{"formula": "BiSbTe2I2", "sg": "Pm", "xc": "MACE-MPA-0+D3(BJ) (machine-learned potential)", "bulk modulus B_0 [GPa]": 28}
{"formula": "SiGeC3", "sg": "Cm", "xc": "HSE12", "remark": "doubtful: the cell is unstable against strain in DFT", "bulk modulus B_0 [GPa]": 216}
{"formula": "Cs2ZnCl2F3", "sg": "Cmmm", "xc": "DFT-HSE06", "bulk modulus B_0 [GPa]": 23}
{"formula": "ordered Sc0.875Ga0.125N", "sg": "I4/mmm", "xc": "SevenNet-l3i5+D3(BJ) (machine-learned potential)", "bulk modulus B_0 [GPa]": 211}